{"compound": "low-density a-InGaZnO4 (ρ = 4.75 g/cm³)", "system": "O atom (bonded to 1 In and 2 Ga; 2.97 Å from the defect) at an O vacancy (charge +2; the missing O was bonded to 2 In and 1 Ga; nearest metals In at 1.9 Å, In at 2.5 Å, Ga at 2.7 Å, Ga at 3.4 Å and In at 3.8 Å)", "method": "LAK on r2SCAN geometries", "remark": "such values missed their lab check; a learned potential made the glass", "¹⁷O C_Q [MHz]": 4.30}